## Al3AsO6 (R-3)
r²SCAN+rVV10 results
Debye mean of the sound speeds: 3.11 km/s
highest sound speed in any direction: 9.37 km/s
lowest sound speed in any direction: 1.94 km/s
acoustic impedance of a polycrystal: 24.2 MRayl
least lattice thermal conductivity at 300 K by Cahill's model: 1.27 W/(m K)

## Li2AuBi (F-43m)
GGA-PBEsol results
remark: metallic, and in good metals electrons carry most of the heat
Debye mean of the sound speeds: 1.35 km/s
highest sound speed in any direction: 3.28 km/s
lowest sound speed in any direction: 0.67 km/s
acoustic impedance of a polycrystal: 26.5 MRayl
least lattice thermal conductivity at 300 K by Cahill's model: 0.41 W/(m K)